Computed values

1. Ga2S2Te (I4/mmm): DFT (PBE) density of states within about 0.2 eV of the Fermi level 0.651 states/eV per atom
2. HfNbCrN3 (P3m1), +2% uniaxial strain along [0001], other dimensions held: DFT (PBE) magnetic moment 0.40 μB per atom